Calculated properties

[a mean-field microkinetic model on RPBE//rev-vdW-DF2 (worse than guessing on published processes)] thermal ALD of iridium on the Ir(100) surface by sequential exposure to dicarbonyl(cyclopentadienyl)iridium(I) and NH₃, doses: 10 Pa for 2 s then 100 Pa for 10 s, with 5 s purges (remark: this model missed its lab check; the precursor already loosens a ligand as it lands; the model has no sink for the precursor's carbon, so any that stays limits growth; no growth of Ir, with solid C favoured; that may be false, as this functional puts deposition too far uphill): net growth per cycle of iridium at a deposition temperature of 100 °C = 0.00 atoms/nm², net growth per cycle of iridium at a deposition temperature of 200 °C = 0.00 atoms/nm², net growth per cycle of iridium at a deposition temperature of 400 °C = 0.042 atoms/nm²